Calculated properties

Within r2SCAN+rVV10, the band of the antisymmetric Si-O stretch of OH bonded to Si (one mode per cell) at the reacting site after the step Si-O-H* + HfCl4 → Si-O-HfCl3* + HCl (earlier: SiCl4 binds at O-H and loses Cl as HCl, then H2O replaces the grafted group's Cl with OH, releasing HCl (three times)) on α-cristobalite SiO₂(101) surface with 4.9 single silanol groups per nm² (simulation cell of 1.6 nm²) (remark: such values missed their lab check in r2SCAN+rVV10; the product may have lower forms) is found to have a harmonic frequency of 981 cm⁻¹ and a harmonic freq. (deuterated, H → D) of 977 cm⁻¹.

A recoiling Ga atom in gallium nitride (#186) (wurtzite (B4), 4-fold coordinated by N, 192-atom box at 0 K, initial momentum tilted about 3° from [11-20] and 33° from the bond vector toward a neighbor, with the Ga atom 3.2 Å ahead lying 0.2 Å off the recoil axis, one simulation with 74 eV transferred to the struck atom) was studied in r2SCAN molecular dynamics (remark: the pseudopotentials are a few % off in the closest collision), where its kinetic energy of the primary knock-on atom at 5.51 fs equals 65.95 eV, its kinetic energy of the primary knock-on atom at 7.94 fs equals 58.43 eV, its kinetic energy of the primary knock-on atom at 11.37 fs equals 48.97 eV, its kinetic energy of the primary knock-on atom at 17.04 fs equals 21.61 eV, its kinetic energy of the primary knock-on atom at 25.77 fs equals 3.94 eV and its kinetic energy of the primary knock-on atom at 38.92 fs equals 2.72 eV.

Within r2SCAN+rVV10, the reaction O-H* + Ni(acac)2 → O-Ni(acac)* + Hacac (first ligand exchange) on hydroxyl-covered α-Al₂O₃(0001) surface bearing 15.3 bridging OH groups nm⁻² (surface supercell of 1.37 nm²) is found to have a transition-state Bader charge of the reacting H atom of 0.65 e and a transition-state Bader charge of the reacting Ni atom of 1.37 e.

A Cr-for-Al substitution (Cr_Al) in aluminum nitride (charge 0, spin 3/2, about Cs symmetry, nucleus: Al with 4 N at 1.88 to 1.90 Å, 3.03 Å from the atom with the most spin, mean of 2 alike) was studied in r2SCAN on HSE06 geometries, where its ²⁷Al C_Q equals 1.92 MHz and its local spin population from Voronoi analysis equals 0.004 electrons.

substitutional N on an O site near the amorphous HfO₂/amorphous InGaZn₄O₇ interface (d = 2.9 Å from interface 2 into a-InGaZn₄O₇, first shell 1 Ga / 3 Zn) was studied in hybrid DFT (HSE06) (remark: one site in one model; one charge is only metastable; the glass itself may hold the carrier; includes a wider rearrangement of the stack; not converged with the cell's size; its depth differs with its charge; this method missed its lab check; includes rebonding), where its energy of the vertical +2 → +3 charge transition level measured from the valence band edge of amorphous InGaZn₄O₇ equals 0.19 eV, its relaxation energy after the vertical transition from charge +2 to +3 equals 2.40 eV and its configuration-coordinate difference ΔQ between the +3 and +2 charge states equals 24.3 amu^½ Å.

Within TASK on r2SCAN+rVV10 geometries, a polar orthorhombic Hf₀.₅Zr₀.₅O₂(111) thin film (space group Pca2_1) with platinum (111) top and bottom electrodes shorted together (6 cation planes thick, ordered alloy, fcc Pt strained to fit the film, abrupt single-domain model, polarization counted from cubic fluorite, with 1/2 H added for each outermost cation at its top interface, polarized away from the top interface) (remark: not checked against measurements; an electrode reconstructed in the reference capacitor) is found to have a change in electron barrier height at the top interface relative to the stoichiometric interface of -0.37 eV.

Within r2SCAN+rVV10//rev-vdW-DF2, the decomposition of N(CH₃)₂* to CH₃NCH₂* + H* over silicon-terminated Mo₃Si(110) with preadsorbed carbon (8.9 atoms/nm²) (A = 1.35 nm²) (remark: the same calculation in rev-vdW-DF2 missed its lab check on clean surfaces' barriers; the surface itself rearranges; the barrier may be too high, as the path starts above the reactants' lowest state; the layer rearranges into a higher form than its reference, and a lower one may exist; may include a further rebuilding of the surface) is found to have an activation barrier relative to the adsorbed reactant of 1.43 eV and a reverse activation energy relative to the separately adsorbed products of 0.87 eV.

Within optB86b-vdW on r2SCAN geometries, an Ag-for-Ru substitution (Ag_Ru) in RuTi (#221) (Δμ_i ≤ 0 and vacancy E_f ≥ 0 as the only bounds on the rich limits, no limits from other compounds) (remark: not checked against measurements) is found to have a defect formation energy of dissolved Ag, Ru-rich chemical potentials, bulk Ag reference of 2.38 eV and a defect formation energy of dissolved Ag, Ti-rich chemical potentials, bulk Ag reference of 0.85 eV.

Within binary-encounter-Bethe (BEB) theory on G0W0 levels//ωB97X-D3(BJ), gaseous NiF3 (name: nickel trifluoride) (remark: not checked against measurements) is found to have a maximum total ionisation cross section by electron impact of 6.73 Å² and an energy of the electron-impact ionisation cross-section maximum of 127 eV.

An In atom (bonded to 6 O; 3.87 Å from the defect) at an O vacancy holding one H (charge -1; as H on metal; the missing O was bonded to 2 In and 2 Ga; nearest metals In at 1.6 Å, In at 2.0 Å, Ga at 2.2 Å, Ga at 3.0 Å and Ga at 3.3 Å) in amorphous In-Ga oxide (In:Ga = 2:1) was studied in HSE06 on r2SCAN geometries (remark: such values missed their lab check, which had only other elements; a learned potential made the glass; it may ionize in a larger cell; metals trap two of the electrons, and in HSE06 such forms are almost never as stable as charge +1; includes a lasting rearrangement of the glass), where its nuclear quadrupole interaction constant C_Q(¹¹⁵In) equals 230 MHz.

the gas-phase reaction MoO2Br2 + Si(OH)3(Si(OH)3) → MoO2(Si(OH)3)Br + SiBr(OH)3 (second reactant: a molecular model of an oxygen vacancy, which is an Si-Si bond; surface modeled: silica) was studied in ωB97M-V//ωB97X-D3(BJ) (remark: not checked against measurements; a species has a lower, rearranged form), where its ΔH_r(T = 298 K) equals -2.5 kJ mol⁻¹, its Gibbs free energy of the products relative to the reactants at 100 °C and 1 bar equals -10.9 kJ mol⁻¹, its Gibbs free energy of the products relative to the reactants at 200 °C and 1 bar equals -12.9 kJ mol⁻¹, its Gibbs free energy of the products relative to the reactants at 300 °C and 1 bar equals -14.9 kJ mol⁻¹ and its Gibbs free energy of the products relative to the reactants at 400 °C and 1 bar equals -16.8 kJ mol⁻¹.

Within RPBE on rescaled r2SCAN geometries, a free-standing 0.78 nm diameter [100] nanowire of CoSi (P213) (20 atoms per repeat, as Co10Si10, 300 K, current along the wire) (remark: not checked against measurements; functionals differ widely on its moments) is found to have a G_ball of 1.68 G₀, a ballistic conductance per unit area of 0.263 ×10¹⁵ S/m², a conductance per unit cross section relative to bulk in the ballistic limit of 3.49 and a conductivity ratio σ/σ_bulk assuming equal, constant relaxation times of 2.32.